Simulation summary

Mg<sub>2</sub>Sc<sub>6</sub>O (Fm-3m, cubic), -4.5% biaxial strain parallel to (110) | DFT (r2SCAN) | density of electronic states g(E) within roughly 0.2 eV on either side of the Fermi level 0.940 states/eV per atom | strain energy E<sub>s</sub> 42.65 meV per atom | half-trace of the in-plane stress tensor (compression negative) -7.663 GPa
CoPt3Ni2Si3 (Imm2), +1% uniaxial strain along [001] | r2SCAN+SOC | density of electronic states g(E) within roughly 0.2 eV on either side of the Fermi level 0.643 states/eV per atom
IrGe (P2<sub>1</sub>/c, monoclinic) | HSE12s | density of electronic states g(E) within roughly 0.2 eV on either side of the Fermi level 0.047 states/eV per atom
Sr<sub>2</sub>RhCoSi<sub>2</sub> (P-4m2, tetragonal) | SCAN | density of electronic states g(E) within roughly 0.2 eV on either side of the Fermi level 0.480 states/eV per atom
Y<sub>3</sub>PdAg<sub>2</sub> (P4/mmm, tetragonal), with the lattice vectors of Y<sub>3</sub>PdZn<sub>2</sub> | DFT (PBEsol) | density of electronic states g(E) within roughly 0.2 eV on either side of the Fermi level 0.733 states/eV per atom
WMo<sub>3</sub> (P2/m, monoclinic), +1.5% [001] uniaxial strain | SCAN | density of electronic states g(E) within roughly 0.2 eV on either side of the Fermi level 0.520 states/eV per atom | average band velocity magnitude at E<sub>F</sub> 7.847 10⁵ m/s
TiSiGe (Amm2, orthorhombic) | hybrid DFT (HSE06) | density of electronic states g(E) within roughly 0.2 eV on either side of the Fermi level 0.176 states/eV per atom
Cr<sub>4</sub>Zn<sub>2</sub>CAs (P-3m1, trigonal) | hybrid DFT (HSE06) | density of electronic states g(E) within roughly 0.2 eV on either side of the Fermi level 0.340 states/eV per atom | DOS spin polarization near E<sub>F</sub> -23.66 % | highest spin moment of any atom 3.896 μB
Ta<sub>2</sub>Nb<sub>2</sub>VC<sub>5</sub> (R3m, rhombohedral), +0.75% biaxial strain parallel to (0001) | rMS-RPBEl | density of electronic states g(E) within roughly 0.2 eV on either side of the Fermi level 0.375 states/eV per atom
NbPd (P4/nmm, tetragonal) | MS-PBEl | density of electronic states g(E) within roughly 0.2 eV on either side of the Fermi level 0.721 states/eV per atom | average band velocity magnitude at E<sub>F</sub> 3.910 10⁵ m/s
Ba<sub>2</sub>CoAl (R3m, rhombohedral) | SOGGA | density of electronic states g(E) within roughly 0.2 eV on either side of the Fermi level 1.091 states/eV per atom | average band velocity magnitude at E<sub>F</sub> 2.160 10⁵ m/s
Zr<sub>2</sub>S<sub>3</sub>Se (Fmm2, orthorhombic), 12 GPa | vdW-DF | density of electronic states g(E) within roughly 0.2 eV on either side of the Fermi level 0.422 states/eV per atom